Calculated properties

the gas-phase dissociation HfClBr3⁻ → HfBr3⁻ + Cl by ωB97M-V//ωB97X-D3(BJ) (remark: not checked against measurements) → dissociation energy at 0 K 5.16 eV
gas-phase dissociation AlMe2(OAc)⁻ → AlMe2⁻ + OAc by ωB97M-V//ωB97X-D3(BJ) (remark: not checked against measurements; the ion is at best metastable) → dissociation energy at 0 K 4.91 eV